formula & symmetry & system & theory & remark & result \\
\hline
AgCuO2 & P63/mmc & - & HSE & - & DOS within ~0.4 eV of EF 0.015 states/eV per atom; maximum spin magnetic moment on a single atom 1.066 μ_B \\
InAl4P2As3 & Cm & (010) surface, 4.0 Å film & GGA-PBEsol & - & E_surf 0.67 J m-2 \\
NiCo₃Ge₈ & C2 & Geᵢ[0], 36-atom simulation cell & GGA-PBEsol & - & DOS within ~0.4 eV of EF 0.360 states/eV per atom \\
Mg₃S₂Se & Cc & V_Mg[0] (site 2 of 3), 72-atom simulation cell & HSE & - & calculated largest energy gap near the Fermi level 2.811 eV; net spin magnetic moment per cell 2 μ_B; maximum spin magnetic moment on a single atom 0.546 μ_B \\
ScKSe₂ (112̄0) surface & R3̄m & 7.9 Å thick & HISS & - & electron affinity (EA) 2.23 eV \\
CaNbBi2O8 & Cmmm & (010) surface, 7.1 Å film & HSE & - & vacuum work function 6.25 eV \\
MoTa₄Si₃C₈ & P3m1 & V_C[0] (site 1 of 8), 48-atom simulation cell & r²SCAN & - & DOS within ~0.4 eV of EF 0.434 states/eV per atom \\
Rh₆HfGe₃P & P6̄m2 & Hᵢ[0], 33-atom cell, chemical potentials of the pure elements & GGA-PBEsol & - & E_f 0.40 eV \\
FeSc₃C₃ & Cmcm & V_Fe[0], 28-atom cell, chemical potentials of the pure elements & SevenNet-l3i5 (machine-learned potential) & - & E_f 4.77 eV \\
VMo₃S₆Se₂ & Cm & - & r²SCAN & - & DOS within ~0.4 eV of EF 0.316 states/eV per atom \\
Ru₃Ta (0001) surface & P6₃/mmc & 4.3 Å thick & GGA-PBEsol & - & vacuum work function 4.75 eV \\
Y₂CaSe₄ & P2/m & Caᵢ[0], 28-atom simulation cell & r²SCAN+D3(BJ) & - & calculated largest energy gap near the Fermi level 1.714 eV; calculated HOMO-LUMO energy gap ΔEHL 0.000 eV \\
CuMgSb & Cmc2₁ & Bi_Sb, on 1 of 8 sublattice sites & TASK & - & DOS within ~0.4 eV of EF 0.049 states/eV per atom \\
In2GaAl3P6 & C2 & - & HSE & - & calculated largest energy gap near the Fermi level 2.255 eV; calculated HOMO-LUMO energy gap ΔEHL 2.255 eV \\
PdAg2 & I4/mmm & - & SCAN+rVV10 & - & DOS within ~0.2 eV of EF 0.340 states/eV per atom; average Fermi velocity 9.233 10⁵ m/s \\
CuAuBa & P6̄m2 & Ag_Au, on 1 of 8 sublattice sites & r²SCAN+SOC & doubtful & DOS within ~0.4 eV of EF 0.398 states/eV per atom \\
Zn₁₀STe₉ & Cm & - & AM05 & - & calculated largest energy gap near the Fermi level 0.816 eV; calculated HOMO-LUMO energy gap ΔEHL 0.816 eV \\
Sr2SnS3 & C2/c & (001) surface, 11.9 Å film & GGA-PBEsol & - & IP 3.65 eV \\
Au₅Ca₄Si₃ & Cm & - & OFR2 & - & DOS within ~0.4 eV of EF 0.333 states/eV per atom \\
AlTaY & P4/nmm & - & optB86b-vdW & - & DOS within ~0.2 eV of EF 0.828 states/eV per atom \\
Ni₂Co (001) surface & Immm & 3.7 Å thick & PBEsol+SOC & - & vacuum work function 4.62 eV \\
ZnHf₂C (001) surface & Cmcm & 4.5 Å thick & vdW-DF3-opt1 & doubtful: it includes the strain energy of another functional's geometry & E_surf 1.95 J m-2 \\
BiSn₃Pd₁₂ & P4/mmm & Pd_Sn[0] (site 2 of 2), 32-atom simulation cell & GGA-PBEsol & - & DOS within ~0.4 eV of EF 0.616 states/eV per atom \\
M-yttrium tantalate & - & Ba_Ta, on 1 of 4 sublattice sites & r²SCAN & - & net spin magnetic moment per cell 3 μ_B; maximum spin magnetic moment on a single atom 0.552 μ_B \\